Simulation summary

Crystal, Symmetry, Case, Theory, Remark, Isotropic HFCC of ²⁹Si [MHz], ²⁹Si anisotropic hyperfine parameter b (with A∥ = a + 2b) [MHz]
β-Si3N4, -, "Sb-on-N substitution (SbN), charge -3, spin 1/2, on the N site with 3 Si at a mean 1.74 Å, about C1 symmetry, nucleus: Si with 2 N at 1.78 to 1.79 Å, 1 Sb at 2.39 Å and 1 Si at 2.40 Å, 2.39 Å from the atom with the most spin", r²SCAN on HSE06 geometries, this charge is never the stable one; the isotropic part lacks core polarization, -105, -7.50
Si, -, "substitutional Mg (MgSi), charge 0, spin 1, about C3v symmetry, nucleus: Si with 4 Si at 2.34 to 2.36 Å, 5.78 Å from the atom with the most spin, mean of 3 alike", DD-PBE0 on HSE06 geometries, the isotropic part lacks core polarization, -1.75, -0.60
low quartz (SiO2), -, "C–vacancy complex (CSi–VSi), charge -3, spin 1/2, about C1 symmetry, nucleus: Si with 4 O at 1.58 to 1.65 Å, 3.59 Å from the atom with the most spin", r²SCAN on HSE06 geometries, "HSE06, which gave the structure, may spread the hole too far; the isotropic part lacks core polarization", -21.0, -4.91
4H-SiC, -, "Al–H complex (Al_Si–H_i), 4H polytype, charge -1, spin 1/2, on the quasi-cubic site of Si, about Cs symmetry, nucleus: Si with 4 C at 1.87 to 1.91 Å and 1 H at 1.94 Å, 1.94 Å from the atom with the most spin, mean of 2 alike", DD-PBE0 on HSE06 geometries, this charge is never the stable one; the isotropic part lacks core polarization, -32.8, 0.41
sinoite (Si2N2O), -, "N–vacancy complex (NO–VO), charge +2, spin 1/2, about Cs symmetry, nucleus: Si with 1 O at 1.62 Å and 3 N at 1.71 to 1.73 Å, 3.88 Å from the atom with the most spin, mean of 2 alike", PBEsol on HSE06 geometries, the isotropic part lacks core polarization, 1.83, -0.30
zinc-blende SiGe, F-43m, "vacancy of Si next to interstitial H, an ordered alloy, charge -2, spin 1/2, about Cs symmetry, nucleus: Si with 4 Ge at 2.40 to 2.43 Å, 4.47 Å from the atom with the most spin, mean of 2 alike", DD-PBE0 on HSE06 geometries, "rough, as it's sensitive to the k-mesh; the isotropic part lacks core polarization", -7.32, -1.67